Relaxed structures from a DFT study of atomic H adsorbed on Si-terminated NiSi2(111) precovered with 6.1 I per nm²

They can include metastable forms and reference structures, such as a clean host or a free molecule. Learned potentials proposed many of the starting structures, and made any amorphous part.

A slab (HI7Ni36Si72), relaxed in rev-vdW-DF2 with the first 54 atoms held:
116
Lattice="11.5344 0 0 -5.7672 9.9891 0 0 0 27.5" pbc="T T F"
Si 0 2.22 6
Si 3.845 2.22 6
Si 7.69 2.22 6
Si -1.922 5.55 6
Si 1.922 5.55 6
Si 5.767 5.55 6
Si -3.845 8.879 6
Si 0 8.879 6
Si 3.845 8.879 6
Ni 1.922 1.11 6.785
Ni 5.767 1.11 6.785
Ni 9.612 1.11 6.785
Ni 0 4.44 6.785
Ni 3.845 4.44 6.785
Ni 7.69 4.44 6.785
Ni -1.922 7.769 6.785
Ni 1.922 7.769 6.785
Ni 5.767 7.769 6.785
Si 0 0 7.57
Si 3.845 0 7.57
Si 7.69 0 7.57
Si -1.922 3.33 7.57
Si 1.922 3.33 7.57
Si 5.767 3.33 7.57
Si -3.845 6.659 7.57
Si 0 6.659 7.57
Si 3.845 6.659 7.57
Si 1.922 1.11 9.139
Si 5.767 1.11 9.139
Si 9.612 1.11 9.139
Si 0 4.44 9.139
Si 3.845 4.44 9.139
Si 7.69 4.44 9.139
Si -1.922 7.769 9.139
Si 1.922 7.769 9.139
Si 5.767 7.769 9.139
Ni 0 0 9.924
Ni 3.845 0 9.924
Ni 7.69 0 9.924
Ni -1.922 3.33 9.924
Ni 1.922 3.33 9.924
Ni 5.767 3.33 9.924
Ni -3.845 6.659 9.924
Ni 0 6.659 9.924
Ni 3.845 6.659 9.924
Si 0 2.22 10.709
Si 3.845 2.22 10.709
Si 7.69 2.22 10.709
Si -1.922 5.55 10.709
Si 1.922 5.55 10.709
Si 5.767 5.55 10.709
Si -3.845 8.879 10.709
Si 0 8.879 10.709
Si 3.845 8.879 10.709
Si -1.896 3.313 12.298
Si 1.945 3.322 12.296
Si 5.793 3.303 12.295
Si -3.82 6.637 12.291
Si 3.877 6.642 12.284
Si 0.021 6.652 12.295
Si -5.729 9.971 12.296
Si -1.894 9.972 12.303
Si 1.962 9.967 12.296
Ni 0.028 2.206 13.042
Ni 7.722 2.198 13.031
Ni -1.901 5.534 13.033
Ni 1.947 5.548 13.036
Ni 5.798 5.519 13.027
Ni -3.809 8.847 13.041
Ni 0.034 8.87 13.037
Ni 3.895 8.853 13.033
Ni 3.86 2.206 13.052
Si 1.945 1.079 13.818
Si 5.793 1.099 13.837
Si 9.64 1.081 13.828
Si 0.029 4.431 13.801
Si 3.869 4.429 13.814
Si 7.716 4.418 13.847
Si 5.811 7.732 13.846
Si 1.96 7.768 13.837
Si -1.882 7.751 13.853
Si 0.044 2.205 15.508
Si 3.857 2.197 15.518
Si 7.738 2.172 15.492
Si -1.89 5.525 15.495
Si 5.811 5.49 15.459
Si 1.957 5.552 15.472
Si -3.776 8.824 15.508
Si 3.938 8.835 15.466
Si 0.067 8.872 15.503
Ni 0.036 4.431 16.044
Ni 1.942 1.05 16.067
Ni 5.793 1.106 16.093
Ni 9.667 1.067 16.079
Ni 3.863 4.428 16.064
Ni 7.738 4.387 16.105
Ni -1.836 7.739 16.117
Ni 5.853 7.69 16.113
Ni 2.002 7.779 16.101
Si 1.947 3.297 16.9
Si 3.902 6.631 16.921
Si -1.866 3.29 16.952
Si 5.797 3.321 16.964
Si -3.761 6.6 16.997
Si 0.086 6.63 16.961
Si -5.73 9.929 16.957
Si -1.882 9.966 16.975
Si 1.973 9.987 16.971
H 1.939 3.258 18.398
I 3.715 0.148 19.44
I 7.569 0.176 19.433
I -1.555 3.227 19.407
I 5.389 3.676 19.402
I 0.614 6.461 19.399
I 5.623 9.601 19.41
I -3.54 6.555 19.464

A slab (HI7Ni36Si72), relaxed in rev-vdW-DF2 with the first 54 atoms held:
116
Lattice="11.5344 0 0 -5.7672 9.9891 0 0 0 27.5" pbc="T T F"
Si 0 2.22 6
Si 3.845 2.22 6
Si 7.69 2.22 6
Si -1.922 5.55 6
Si 1.922 5.55 6
Si 5.767 5.55 6
Si -3.845 8.879 6
Si 0 8.879 6
Si 3.845 8.879 6
Ni 1.922 1.11 6.785
Ni 5.767 1.11 6.785
Ni 9.612 1.11 6.785
Ni 0 4.44 6.785
Ni 3.845 4.44 6.785
Ni 7.69 4.44 6.785
Ni -1.922 7.769 6.785
Ni 1.922 7.769 6.785
Ni 5.767 7.769 6.785
Si 0 0 7.57
Si 3.845 0 7.57
Si 7.69 0 7.57
Si -1.922 3.33 7.57
Si 1.922 3.33 7.57
Si 5.767 3.33 7.57
Si -3.845 6.659 7.57
Si 0 6.659 7.57
Si 3.845 6.659 7.57
Si 1.922 1.11 9.139
Si 5.767 1.11 9.139
Si 9.612 1.11 9.139
Si 0 4.44 9.139
Si 3.845 4.44 9.139
Si 7.69 4.44 9.139
Si -1.922 7.769 9.139
Si 1.922 7.769 9.139
Si 5.767 7.769 9.139
Ni 0 0 9.924
Ni 3.845 0 9.924
Ni 7.69 0 9.924
Ni -1.922 3.33 9.924
Ni 1.922 3.33 9.924
Ni 5.767 3.33 9.924
Ni -3.845 6.659 9.924
Ni 0 6.659 9.924
Ni 3.845 6.659 9.924
Si 0 2.22 10.709
Si 3.845 2.22 10.709
Si 7.69 2.22 10.709
Si -1.922 5.55 10.709
Si 1.922 5.55 10.709
Si 5.767 5.55 10.709
Si -3.845 8.879 10.709
Si 0 8.879 10.709
Si 3.845 8.879 10.709
Si -1.881 3.303 12.296
Si 1.965 3.319 12.295
Si 5.795 3.312 12.303
Si -3.818 6.626 12.292
Si 0.03 6.642 12.297
Si 3.874 6.662 12.296
Si -5.739 9.974 12.279
Si -1.908 9.964 12.295
Si 1.938 9.983 12.294
Ni 0.059 2.194 13.032
Ni 3.876 2.19 13.039
Ni 7.726 2.21 13.04
Ni -1.883 5.519 13.041
Ni 1.961 5.546 13.044
Ni 5.786 5.536 13.038
Ni -3.837 8.839 13.03
Ni 0.017 8.86 13.041
Ni 3.869 8.893 13.031
Si 1.966 1.066 13.845
Si 5.807 1.096 13.837
Si 9.657 1.117 13.845
Si 0.043 4.41 13.807
Si 3.874 4.411 13.835
Si 7.712 4.43 13.835
Si -1.907 7.747 13.807
Si 1.958 7.769 13.808
Si 5.769 7.751 13.844
Si 0.115 2.178 15.463
Si 3.903 2.172 15.507
Si 7.75 2.211 15.505
Si -1.844 5.486 15.498
Si 5.793 5.523 15.503
Si 1.986 5.566 15.504
Si -3.844 8.799 15.46
Si 0.004 8.845 15.501
Si 3.869 8.919 15.463
Ni 2.012 1.005 16.112
Ni 5.839 1.083 16.093
Ni 9.704 1.155 16.111
Ni 0.106 4.396 16.052
Ni 3.883 4.391 16.091
Ni 7.728 4.432 16.09
Ni -1.914 7.7 16.051
Ni 5.73 7.742 16.111
Ni 1.956 7.799 16.053
Si 0.049 6.631 16.897
Si -5.72 9.96 16.935
Si 7.766 0.003 16.957
Si 1.983 3.262 16.951
Si 5.819 3.303 16.977
Si -1.846 3.361 16.963
Si -3.834 6.642 16.955
Si 3.829 6.627 16.962
Si -1.837 9.904 16.964
H 0.042 6.633 18.394
I 8.308 0.159 19.388
I 1.854 2.721 19.382
I 5.819 3.309 19.448
I -1.794 3.915 19.391
I 3.32 6.396 19.388
I 7.293 7.038 19.386
I -1.38 9.591 19.392

A slab (HI7Ni36Si72), relaxed in rev-vdW-DF2 with the first 54 atoms held:
116
Lattice="11.5344 0 0 -5.7672 9.9891 0 0 0 27.5" pbc="T T F"
Si 0 2.22 6
Si 3.845 2.22 6
Si 7.69 2.22 6
Si -1.922 5.55 6
Si 1.922 5.55 6
Si 5.767 5.55 6
Si -3.845 8.879 6
Si 0 8.879 6
Si 3.845 8.879 6
Ni 1.922 1.11 6.785
Ni 5.767 1.11 6.785
Ni 9.612 1.11 6.785
Ni 0 4.44 6.785
Ni 3.845 4.44 6.785
Ni 7.69 4.44 6.785
Ni -1.922 7.769 6.785
Ni 1.922 7.769 6.785
Ni 5.767 7.769 6.785
Si 0 0 7.57
Si 3.845 0 7.57
Si 7.69 0 7.57
Si -1.922 3.33 7.57
Si 1.922 3.33 7.57
Si 5.767 3.33 7.57
Si -3.845 6.659 7.57
Si 0 6.659 7.57
Si 3.845 6.659 7.57
Si 1.922 1.11 9.139
Si 5.767 1.11 9.139
Si 9.612 1.11 9.139
Si 0 4.44 9.139
Si 3.845 4.44 9.139
Si 7.69 4.44 9.139
Si -1.922 7.769 9.139
Si 1.922 7.769 9.139
Si 5.767 7.769 9.139
Ni 0 0 9.924
Ni 3.845 0 9.924
Ni 7.69 0 9.924
Ni -1.922 3.33 9.924
Ni 1.922 3.33 9.924
Ni 5.767 3.33 9.924
Ni -3.845 6.659 9.924
Ni 0 6.659 9.924
Ni 3.845 6.659 9.924
Si 0 2.22 10.709
Si 3.845 2.22 10.709
Si 7.69 2.22 10.709
Si -1.922 5.55 10.709
Si 1.922 5.55 10.709
Si 5.767 5.55 10.709
Si -3.845 8.879 10.709
Si 0 8.879 10.709
Si 3.845 8.879 10.709
Si 7.712 0 12.275
Si -1.883 3.314 12.276
Si 1.948 3.315 12.307
Si 5.782 3.322 12.288
Si -3.804 6.632 12.29
Si 0.044 6.645 12.286
Si 3.871 6.643 12.295
Si -5.743 9.954 12.295
Si -1.895 9.966 12.297
Ni 0.025 2.178 13.04
Ni 3.869 2.193 13.042
Ni 7.716 2.233 13.02
Ni -1.867 5.525 13.033
Ni 5.802 5.537 13.042
Ni -3.811 8.843 13.035
Ni 0.042 8.866 13.041
Ni 1.958 5.543 13.078
Ni 3.844 8.862 13.053
Si 5.806 1.1 13.818
Si 9.625 1.095 13.83
Si 0.043 4.398 13.842
Si 7.73 4.445 13.835
Si -1.883 7.743 13.828
Si 5.785 7.759 13.838
Si 1.95 1.077 13.854
Si 3.884 4.417 13.851
Si 1.944 7.748 13.905
Si 7.73 2.276 15.4
Si 0.046 8.873 15.44
Si 0.039 2.137 15.475
Si 3.885 2.173 15.504
Si -1.823 5.502 15.451
Si 5.831 5.536 15.503
Si -3.795 8.808 15.491
Si 3.853 8.861 15.466
Si 1.991 5.505 15.551
Ni 1.974 1.028 16.115
Ni 5.839 1.094 16.08
Ni 9.598 1.086 16.102
Ni 0.088 4.341 16.106
Ni 3.928 4.391 16.113
Ni 7.775 4.47 16.107
Ni -1.844 7.726 16.079
Ni 5.775 7.762 16.094
Ni 1.938 7.727 16.24
Si 7.71 0.056 16.916
Si -1.87 3.308 16.917
Si 2.006 3.243 16.988
Si 5.859 3.307 16.961
Si -0.001 6.551 16.977
Si 3.922 6.593 17.001
Si -3.791 6.671 16.97
Si -1.855 9.939 16.962
Si -5.743 9.966 16.976
H 1.905 8.571 17.671
I 11.032 0.325 19.402
I 6.372 3.218 19.408
I -0.159 6.161 19.426
I -3.944 6.951 19.424
I -1.389 9.868 19.403
I 2.208 3.114 19.453
I 3.756 6.652 19.478
